Sr2PtAg (R3m) by optB86b-vdW (remark: doubtful: it includes the strain energy of another functional's geometry) => E_f -0.4 eV per atom
GeIr₄La₂Si₃ (P4̄m2) by N12 => calculated band gap 0.0 eV
Lu6O6SeS2 (P-31m) by MACE-MPA-0 (machine-learned potential) => stiffness matrix element C44 76.13 GPa, Poisson's ratio (Voigt–Reuss–Hill average) 0.249, polycrystalline longitudinal elastic wave velocity v_l 4.915 km/s, polycrystalline transverse sound velocity 2.840 km/s, Debye temperature from elastic constants 375.6 K
Be₃Hg₂Se₃Te₂ (Cm), under uniaxial strain of -2% in the [010] direction by SevenNet-0 (machine-learned potential) => strain energy E_s 1.574 meV per atom, uniaxial stress σ (positive in tension) -1.064 GPa